Calculated properties

Formula, Symmetry, Theory, Theoretical direct band gap [eV]
Au2ZnSiTe4, I-4, HSE06, 0.636
SnSi4C5, Imm2, GFN1-xTB (tight binding), 1.868